First-principles data

At the RPBE level, the (111) surface of TmNi4In (F-43m) shows an adsorption energy of whole CO in RPBE of -2.00 eV. At the RPBE level, the (001) facet of YFe<sub>2</sub>B<sub>2</sub> (I4/mmm, No. 139) shows an adsorption energy of whole CO in RPBE of -1.50 eV. At the RPBE level, the (100) facet of LuNi<sub>4</sub>Sn (F-43m, No. 216) shows an adsorption energy of whole CO in RPBE of -1.56 eV. According to RPBE, the (100) facet of TmNi4Zn (F-43m, #216) has an adsorption energy of whole CO in RPBE of -1.99 eV. According to RPBE, the (001) facet of Th<sub>3</sub>Ni<sub>2</sub>B<sub>2</sub>C<sub>3</sub> (I4/mmm, No. 139) has an adsorption energy of whole CO in RPBE of -1.72 eV.